{"compound": "dissociative attachment of a free electron to an isolated GaCl molecule to form Ga⁻ and Cl", "method": "r²SCAN-D4//ωB97X-D3(BJ)", "remark": "not checked against measurements; an atom's spin-orbit lowering may be too small", "reaction threshold energy from thermochemistry at 0 K [eV]": 4.38}
{"compound": "amorphous In-Ga-Zn oxide (In:Ga:Zn = 2:2:1)", "system": "In atom (bonded to 5 O; 3.32 Å from the defect) at interstitial H (charge -1; as H on metal; nearest metals Ga at 1.6 Å, In at 2.5 Å, Zn at 3.3 Å, Zn at 3.3 Å and In at 3.3 Å)", "method": "LAK on r²SCAN geometries", "remark": "such values missed their lab check, which had only other elements; a learned potential made the glass; usually not the lowest form at this charge", "¹¹⁵In C_Q [MHz]": 97}
{"compound": "amorphous HfO2 with a surface OH density of 6.7 nm⁻²", "system": "surface O atom (bonded to Hf, and to Ta of the adsorbate; accepting an H bond from O; 0.1 Å below the adsorbate-free surface's top heavy atom) beside intact adsorbed TaCl5, adsorbed at a surface density of 0.84 × 10¹⁴ per cm²", "method": "r²SCAN ΔSCF on r²SCAN+rVV10 geometries", "remark": "its lab check passed, but had no case like this; one small patch, and a learned potential made the glass; a bond of the surface opens", "binding energy Eb of the oxygen 1s level with respect to the vacuum level of the surface without adsorbates (calibrated to one measured line) [eV]": 535.02, "O 1s relative binding energy (substrate line set to zero) [eV]": 0.67, "ΔBE_initial(O 1s) vs. substrate peak [eV]": 0.60, "relaxation contribution to the O 1s chemical shift with respect to the substrate peak [eV]": 0.07}
{"compound": "amorphous InGaZnO4 of low density (5.24 g/cm³)", "system": "O atom (bonded to 2 Ga and 1 Zn at 1.81 to 1.93 Å), defect-free, quenched sample 2", "method": "r2SCAN", "remark": "such values missed their lab check; a learned potential made the glass", "¹⁷O NMR quadrupolar coupling parameter C_Q [MHz]": 5.35, "EFG tensor asymmetry": 0.18}
{"compound": "WO2(C2H5)Cl/W(110)", "method": "optB88-vdW//rev-vdW-DF2", "remark": "the same calculation in rev-vdW-DF2 missed its lab check; some starts fell apart, so it may be short-lived", "formation energy referenced to solid W and gas-phase CH4, HCl, H2O and H2 [eV]": -2.99}
{"compound": "otherwise H-covered Si(110)", "system": "reaction Si2H5* + H* → SiH2* + SiH4(g) (elimination from an adsorbed fragment; the group's SiH3 leaves with the other site's H, and its Si atom bonds to that site) at two bonded surface atoms (Si-Si2H5 and Si-H), 1.25 nm² cell", "method": "RPBE//r²SCAN+rVV10", "remark": "not checked against measurements", "reaction energy ΔE with the products at infinite separation [eV]": 1.27, "reaction energy (to the adsorbed products, before desorption) [eV]": 1.34, "gaseous product desorption energy [eV]": -0.07}
{"compound": "rutile stannic oxide", "system": "Y_{Sn} defect, net charge -1 e", "method": "r2SCAN", "Y self-force constant along the softest principal axis [eV/Å²]": 11.5, "intermediate principal on-site spring constant k_mid of yttrium [eV/Å²]": 19.6, "maximum principal value of the onsite force-constant tensor Φii of the yttrium atom [eV/Å²]": 23.6}
{"compound": "aqueous cleavage of the Si-O bond of Si(OH)3-OPO(OH)2 (a cluster model of phosphosilicate glass) by water (helped by H3PO4)", "system": "explicit solvation by 3 further H2O, 1 mol dm⁻³ etchant, by an associative mechanism", "method": "ωB97M-V/SMD//B3LYP-D4", "remark": "this method missed its lab check; in ωB97M-V/SMD it lies below a neighboring minimum, so is no barrier from that side", "G(TS2) − G(separated reactants) for H transfer at 25 °C [kJ/mol]": 27.5}